{"compound": "Nb8SnAu3C4", "space_group": "#44", "method": "PET-OMat-S (machine-learned potential)", "K_0 [GPa]": 170}